formula, system, theory, remark, minimum Mn–Mn distance within the cluster [Å], d_min to surface N [Å], cluster charge by Bader (QTAIM) partitioning [e], net spin magnetisation of the cluster by Hirshfeld partitioning [μ_B], adhesion energy from a single-point free-cluster reference at the supported geometry (positive if bound) [eV]
"a 4-atom Mn cluster on bare cubic TaN(100), distorted", lowest flat-lying form, DFT (PBEsol), "a soft, vacancy-free slab, unlike the real crystal", 2.44, 1.88, 0.67, 0.2, 8.36